Simulation summary

Formula	Space group	Case	Theory	Remark	Smallest-magnitude principal value of the ¹⁷⁷Hf hyperfine tensor [MHz]	Intermediate-magnitude principal value of the ¹⁷⁷Hf hyperfine tensor [MHz]	¹⁷⁷Hf A-tensor eigenvalue of largest magnitude [MHz]
monoclinic HfO2	P21/c	Ba on Hf's site next to W on Hf's site, charge -2, spin 1, about C1 symmetry, nucleus: Hf with 7 O at 1.93 to 2.48 Å, 3.53 Å from the atom with the most spin	HSE06	hardly checked against measurements for such a metal; the isotropic part lacks core polarization	5.04	5.87	6.79